PBEsol gives Li6LaSc in P4/mmm a density of states within about 0.2 eV of the Fermi energy of 1.171 states/eV per atom.